Simulation summary

Task: estimate the r2SCAN+U result for CuNiRhO$_{4}$ (copper nickel rhodium oxide) [Imma].
Answer: 2p orbital population per O atom (occupied states) 5.0 and occupied O 2p band center relative to the Fermi level -4.26 eV

Task: estimate the r2SCAN result for KTlUO$_{4}$ (potassium thallium uranium oxide) [I4mm].
Answer: 3p orbital population per K atom (occupied states) 6.0, occupied K 3p band centre relative to the VBM -12.49 eV, 6s orbital population per Tl atom (occupied states) 1.8, occupied Tl 6s band centre relative to the VBM -3.32 eV, 6p orbital population per Tl atom (occupied states) 0.5 and occupied Tl 6p band centre relative to the VBM -2.66 eV

Q: What does r2SCAN give for FePdPtZn [I-4m2]?
A: The 3d orbital population per Fe atom (occupied states) is 6.5, the occupied Fe 3d band center relative to the Fermi level is -4.00 eV, the 4d orbital population per Pd atom (occupied states) is 9.4, the occupied Pd 4d band center relative to the Fermi level is -3.68 eV, the 5d orbital population per Pt atom (occupied states) is 9.2 and the occupied Pt 5d band center relative to the Fermi level is -3.85 eV.

Task: estimate the r2SCAN result for La4AlSi [R3m].
Answer: 5d orbital population per La atom (occupied states) 2.2, occupied La 5d band center relative to the Fermi level -1.27 eV, 4f orbital population per La atom (occupied states) 0.1, occupied La 4f band center relative to the Fermi level -1.01 eV, 3p orbital population per Al atom (occupied states) 2.1 and occupied Al 3p band center relative to the Fermi level -1.73 eV